Simulation summary

According to r²SCAN+rVV10, the etch step (*Ge)SiBr3 + H2O(g) → *GeH + SiBr3(OH)(g) (H2O breaking the last Si-Ge back bond) on Ge(111), with one H on each top Ge atom (1.25 nm² cell) has a length of the new germanium–hydrogen bond in the reaction product of 1.54 Å.